Computed values

formula & system & theory & remark & NQCC C_Q for ¹⁷O [MHz] \\
\hline
amorphous InGaZnO4 of low density (4.75 g/cm³) & O atom (bonded to 1 In, 1 Ga and 1 Zn; 3.59 Å from the defect) at an O vacancy (charge 0; the missing O was bonded to 2 Ga and 1 Zn; nearest metals Ga at 2.1 Å, Ga at 2.4 Å, Zn at 2.6 Å, In at 3.6 Å and In at 3.6 Å) & LAK on r²SCAN geometries & such values missed their lab check; a learned potential made the glass & 4.34 \\